Calculated properties

## BaCoZnP in P4/nmm, tetragonal
r2SCAN+rVV10 results
Co local moment: 0.54 Bohr magnetons

## PuAgGa in P-6m2, hexagonal
r²SCAN results
Pu local moment: 5.11 Bohr magnetons
Ga local moment: -0.08 Bohr magnetons

## Ni<sub>2</sub>Rh<sub>5</sub>Ir<sub>2</sub> in P-1, triclinic
r²SCAN results
Ni local moment: 0.68 Bohr magnetons
Ir local moment: 0.12 Bohr magnetons

## RbLiPuCl<sub>5</sub> in C2/c, monoclinic
r2SCAN+U results
Pu local moment: 4.72 Bohr magnetons